First-principles data

Formula & Symmetry & Case & Method & Remark & Result \\
\hline
P-decorated Σ3(112)/[1-10] STGB in fcc-Rh & - & interstitial occupancy, solute areal density of 2.83×10¹⁴ cm⁻² & LAK + Landauer transport & the same calculation in r2SCAN missed its lab check on pure metals' clean boundaries; may not be converged & ΔRA relative to the clean boundary -0.002 fΩ m²; AR 0.346 fΩ m²; electron reflection coefficient R (mean) 44.6 %; area-normalized Landauer conductance 1.290 ×10¹⁵ S/m² \\
gas-phase dissociative electron attachment e⁻ + SiMe2(tBu) → SiMe2 + tBu⁻ & - & - & CCSD(T)//ωB97X-D3(BJ) & not checked against measurements & thermochemical threshold at 0 K 2.33 eV \\
gaseous SnH3(SMe)⁻ & - & doublet, anion of: trihydrido(methanethiolato)tin & ωB97X-D3(BJ) & - & highest Hirshfeld spin population of any monatomic H ligand on the central Sn atom 0.17; Hirshfeld spin population on the methanethiolato ligand 0.31 \\
gas-phase reaction ScCl2(NiPr2) → ScCl2 + NiPr2 & - & - & ωB97M(2)//PBE0-D3(BJ) & not checked against measurements & bond dissociation energy at 298 K (as an enthalpy) 390.8 kJ/mol \\
loss of one H atom from adsorbed Ti(NH)Br3 to the N/Ti-terminated TiN(100) surface, leaving TiNBr3* and H* & - & - & harmonic transition-state theory on RPBE//rev-vdW-DF2 & - & log10 of the forward rate coefficient in s⁻¹ at 200 °C -3.7; log10 of the forward rate coefficient in s⁻¹ at 300 °C -0.8; log10 of the forward rate coefficient in s⁻¹ at 400 °C 1.2; log10 of the site-normalized backward rate constant in s⁻¹ at unit coverages, 300 °C 6.7 \\
non-crystalline InGaZnO4 carrying 6.9 OH per nm² of surface & - & surface O atom (bonded to Zn and Ga, and to Ta of the adsorbate; 0.2 Å below the adsorbate-free surface's top heavy atom) beside reacted Ta(NMe2)5 (turned into C10H31N5Ta (with H from the slab, on Ga and O)), adsorbed at a surface density of 0.86 × 10¹⁴ per cm² & HSE06 ΔSCF on r2SCAN+rVV10 geometries & its lab check passed, but had no case like this; one small patch, and a learned potential made the glass; the surface is metastable, as it has a lower form; other products may be lower & O 1s binding energy (referenced to the vacuum level of the adsorbate-free surface, calibrated to one measured line) 534.86 eV; O 1s binding energy shift relative to the substrate peak 0.32 eV \\
wurtzite GaN & - & Ru_i center, spin state with total moment 1 μB for defect charge +1 and 0 μB for defect charge 0, metastable form of the defect at charge 0 & DD-r2SCAN & one charge is never the lowest (negative U); from an extrapolated curve; such values missed their lab check & Franck–Condon relaxation energy in charge state 0 after a vertical transition from charge state +1 1.31 eV; Huang–Rhys factor S for relaxation in charge state 0 from the geometry of charge state +1 66 \\
fluorine-covered α-cristobalite SiO2(101) at 4.9 F atoms/nm² & - & etch step (*O)2SiF2 + HF(g) + HF(g) → (*O)SiF3 + *OH + HF(g) (HF breaking the Si-O back bond, with a second HF as the proton's relay; once the site has reacted with 1 HF), A_cell = 1.63 nm² & rev-vdW-DF2//r2SCAN+rVV10 & r2SCAN+rVV10 missed its lab check on barriers & ΔE‡ relative to the adsorbed reactants 0.82 eV; ΔETS vs. isolated reactants 0.22 eV; energy barrier for the back reaction from the adsorbed product complex 0.65 eV \\
amorphous-phase AlN & - & one H2 molecule, site of lowest insertion energy in one supercell, nearest atom of the unperturbed glass 2.04 Å from its center, tightest contact H–N 2.19 Å, thermal motion neglected & r2SCAN+rVV10 & a learned potential made the glass; bonds of the glass change; for the intact gas, which may also react with the glass & net Bader charge on the molecule -0.07 e; length of the intramolecular bond (r_intra) 0.758 Å; Δr_max of the host atoms 0.56 Å; glass deformation energy E_def 0.08 eV \\
theta-Al2O3 & - & V_O-V_Al, lowest-energy structure taken separately for each charge & r2SCAN & not checked against measurements & lowest principal value of the elastic dipole tensor for q = -1, EF = E_VBM (positive = expansive) -15.7 eV; elastic dipole P_mid (intermediate eigenvalue, positive for outward expansion of the crystal), charge -1, EF = VBM -0.5 eV; largest principal value of the elastic dipole tensor in charge state -1 with the Fermi level at the VBM (positive for lattice expansion) 6.4 eV \\
the gas-phase reaction TiEt(NMe2)3 → Ti(NMe2)3 + Et & - & - & PBE0-D3(BJ) & - & initial-state Ti-C bond length for the ligand that is lost 2.112 Å; Σ(Wiberg-Mayer bond orders) to the leaving ligand 0.77; relaxed force constant of the breaking bond 172 N/m; net Bader charge on the leaving group in the reactant -0.53 e; non-ZPE-corrected dissociation energy to fragments in their unrelaxed geometries 306 kJ/mol \\
clean W(110) & - & HfI4 adsorbed on a full inhibitor layer of trimethoxy(propyl)silane (bound by Si(nPr)(OMe)3 → SiC5H13O2* + CH2O* + ½ H2; 2.0 per nm²), less one molecule per cell,, in-plane cell area 1.48 nm² & r2SCAN+rVV10 & the reference layer relaxed to a lower form & minimum interatomic distance between I of the adsorbed molecule and W of the substrate surface 2.85 Å; minimum interatomic distance between Hf of the adsorbed molecule and W of the substrate surface 2.79 Å; z-position of the precursor Hf relative to the top heavy atom of the undisturbed layer -2.9 Å; sum of the Bader net atomic charges over the adsorbed molecule -0.50 e \\
gas-phase reaction cyclo[C(CH3)CH2CH2CH2CH] → cyclo[C(CH3)CHCH2CH2CH] + H & - & - & RPBE//PBE0-D3(BJ) & not checked against measurements & ΔrH(298 K) 322.6 kJ/mol \\
amorphous In-Ga-Zn-O (In:Ga:Zn = 5:1:6) & - & O atom (bonded to 2 In and 1 Zn; to 2 In and 2 Zn without the defect; 3.82 Å from the defect) at interstitial H (charge +1; as a hydroxyl; nearest metals In at 2.5 Å, In at 2.7 Å, In at 2.7 Å, Zn at 2.8 Å and Zn at 3.0 Å) & r2SCAN & such values missed their lab check; a learned potential made the glass & ¹⁷O quadrupolar coupling constant C_Q 2.70 MHz; quadrupolar asymmetry 0.45 \\
van der Waals stack of two oppositely oriented SnSe2 monolayers in the AbC AcB arrangement & - & biaxially strained by +2%, stacking written from the bottom layer up, anion sites capitalized & rev-vdW-DF2 & not checked against measurements & computed energy band gap 0.57 eV \\
gas-phase reaction AlMe2Cl(PH3) → AlMe2Cl + PH3 & - & - & r2SCAN-D4//PBE0-D3(BJ) & this method missed its lab check & bond dissociation energy at 298 K (as an enthalpy) 52.4 kJ/mol \\
a 5-layer stack of WSe2 in AbA BaB CbC BaB AbA stacking & - & sites lettered from the bottom, anions in capitals & rev-vdW-DF2 with spin-orbit coupling & not checked against measurements & Γ-point valence band edge referenced to the upper vacuum level -5.052 eV; fraction of the VBM state localized on layer 1 from the bottom 7 %; fraction of the VBM state localized on layer 2 from the bottom 27 %; fraction of the VBM state localized on layer 3 from the bottom 33 %; fraction of the VBM state localized on layer 4 from the bottom 27 %; fraction of the VBM state localized on layer 5 from the bottom 7 % \\
amorphous SiN:H containing 20 at.% hydrogen (modeled as Si44N62H26) & - & one H2 molecule, lowest-energy site in one cell, centered 2.02 Å from the nearest atom of the pristine glass, shortest H–H contact 2.01 Å & r2SCAN on r2SCAN+rVV10 geometries & not checked against measurements; the glass is a bond-switching model & solution energy (relative to the free gas, negative if bound) 0.06 eV \\
ζ-Nb2O5 & - & P_i center, atoms exchanged with reservoirs of the pure elements & rev-vdW-DF2 with HSE06 band edges & a lower state may be missing; an unsure finite-size correction; not checked against measurements & defect formation energy at mid-gap -3.64 eV; thermodynamically stable charge state at EF = E_VBM + Eg/2 5 e \\
gas-phase reaction In(acac)3 + H2O → In(OH)(acac)2 + Hacac & - & acac: acetylacetonato & ωB97M-V//PBE0-D3(BJ) & not checked against measurements & ΔH_rxn at 298 K 83.7 kJ/mol; ΔrG (298 K, 1 bar) 64 kJ/mol; ΔrG (500 K, 1 bar) 50 kJ/mol; ΔrG (700 K, 1 bar) 35 kJ/mol \\
dissociative electron attachment to gas-phase WF5(NH2) producing WF5⁻ and NH2 & - & - & ωB97M-V//ωB97X-D3(BJ) & not checked against measurements & thermochemical threshold at 0 K 0.89 eV \\
beta-Si3N4 & P6_3/m & Sc_Si center & HSE06 & not checked against measurements & zero-phonon line (ZPL) for electron capture at q = 0 5.18 eV; Franck–Condon shift for electron capture at charge 0 0.82 eV; average phonon energy ⟨ħω⟩ for electron trapping at a defect of charge 0 89 meV; lower bound on the HR factor for electron capture at charge 0 9.3; classical NMP barrier (e⁻ capture, initial charge state 0) 5.77 eV; emission peak energy for radiative electron capture in charge state 0 4.36 eV \\
zinc-blende AlAs & F-43m & B_Al center, charge q = 0, n_def = 1×10²⁰ cm⁻³ & HSE06 (partly with r2SCAN force constants) + T-matrix and Boltzmann transport & the same calculation in r2SCAN missed its lab check & κL (300 K, defect mass perturbation only) 90.1 W/(m·K); lattice thermal conductivity at 300 K with defect scattering from force-constant changes only 58.2 W/(m·K) \\
Ru & P6_3/mmc & Ga_Ru center & r2SCAN & - & ΔV_rel, 216-site supercell 1.0 Å^3; minimum interatomic distance between the defect atom and Ru 2.67 Å; Bader charge of the Ga defect atom 0.43 e \\
isolated system of one neutral beryllium atom and one neutral bismuth atom & - & energies in the center-of-mass system, collision at zero impact parameter, lowest state found & scalar-relativistic Hartree-Fock & not checked against measurements; lacks spin-orbit coupling, which matters here & turning-point distance for a collision energy of 1 eV 1.984 Å; turning-point distance for a collision energy of 3 eV 1.798 Å; turning-point distance for a collision energy of 10 eV 1.484 Å; turning-point distance for a collision energy of 30 eV 1.168 Å; turning-point distance for a collision energy of 100 eV 0.862 Å \\
V_O near the a-Al2O3/a-InGaZn4O7 interface & - & 6.7 Å into the amorphous InGaZn4O7 from interface 2, total charge +1, reaction: H in the O vacancy → the vacancy + H on a nearby anion & HISS + transition-state theory with a kT/h prefactor & one path at one site in one model; the products have a lower arrangement; not checked against measurements & log10(k_rev/s⁻¹) with zero-point energy correction at 125 °C -7.1; log10(k_rev/s⁻¹) with zero-point energy correction at 400 °C 1.3 \\
nonpolar layered hexagonal Al0.75Sc0.25N in which the layers are held flat, beryllium substitutes for 12.5% of the cations and 4.17% of the nitrogen sites are left empty to compensate & - & fully relaxed Al30Sc12Be6N46 supercell, one special quasi-random structure & PBEsol & not checked against measurements & energy difference from the wurtzite phase, E − E_wurtzite 67.4 meV per formula unit \\
H-terminated Si(001)-(2×1) & - & reaction GeCl2(g) + H* → GeHCl2* (insertion in a surface bond) at a surface Si atom, A_cell = 2.36 nm² & transition-state theory on HSE06-D3(BJ)//r2SCAN+rVV10 with a ωB97M-V cluster correction & not checked against measurements & decadic logarithm of the rate of passage over the barrier (s⁻¹ per empty site) starting from gas at 1 Torr and 400 °C -4.5; decadic logarithm of the rate of passage over the barrier (s⁻¹ per empty site) starting from gas at 1 Torr and 600 °C -3.1; decadic logarithm of the rate of passage over the barrier (s⁻¹ per empty site) starting from gas at 1 Torr and 800 °C -2.2; decadic logarithm of the rate of passage over the barrier (s⁻¹ per empty site) starting from gas at 1 Torr and 1000 °C -1.6; log10 of the first-order rate constant in s⁻¹ for barrier crossing from the adsorbed state at 400 °C 2.8; log10 of the first-order rate constant in s⁻¹ for barrier crossing from the adsorbed state at 600 °C 5.0 \\
Ca-substituted perovskite SrTiO3 (4 Ca on Sr sites per 8 formula units) & - & single quasirandom Pm structure, (001) thin film at a biaxial misfit strain of -1%, pseudocubic lattice parameters a ≤ b & r2SCAN+rVV10 & not checked against measurements; the perovskite cell's tilts and polarity may come from its cation order; for one orientation of the dopants & mean interoctahedral B–X–B bond angle 161.2 deg \\
NiSi & Pnma & S trapped at a vacancy of Ni, S next to 4 Si and 1 Ni & r2SCAN & - & minimum S-Si distance 2.20 Å; minimum S-Ni distance 2.22 Å; distance from S to the nearest ideal Ni lattice site (vacant) 0.60 Å \\
amorphous In-Ga-Zn-O (In:Ga:Zn = 1:1:2) & - & O atom (bonded to 2 In and 1 Ga at 1.92 to 2.17 Å), pristine, quenched model 2 & r2SCAN with semicore states & such values missed their lab check; a learned potential made the glass; the sign means little, as η is near 1 & ¹⁷O quadrupolar coupling constant C_Q 3.56 MHz \\
Ga2O3 with an amorphous structure & - & O atom (bonded to 3 Ga; 2.70 Å from the defect) at interstitial H (charge -1; as a hydroxyl; nearest metals Ga at 2.4 Å, Ga at 2.7 Å, Ga at 3.6 Å, Ga at 3.7 Å and Ga at 3.7 Å) & r2SCAN & such values missed their lab check; a learned potential made the glass; metals trap two of the electrons, and in HSE06 such forms are almost never as stable as charge +1 & ¹⁷O quadrupolar coupling constant C_Q 3.47 MHz; quadrupolar asymmetry 0.46 \\